Calculated properties

unsupported 8-cation-layer (110) slab cleaved from ferroelectric o-Hf0.5Zr0.5O2 (Pca21), each surface takes up 3 O as peroxide per 37 Å² cell, polar direction c, Hf and Zr ordered in alternate layers | r2SCAN+rVV10 (remark: not checked against measurements; rough) | triplet energy relative to the singlet: 3.1 eV
unsupported 8-cation-layer ZrO2 (011) slab cleaved from the monoclinic P21/c phase, peroxo groups on both surfaces from 1 additional O per 38 Å² on each | r2SCAN+rVV10 (remark: not checked against measurements; rough) | triplet energy relative to the singlet: 3.4 eV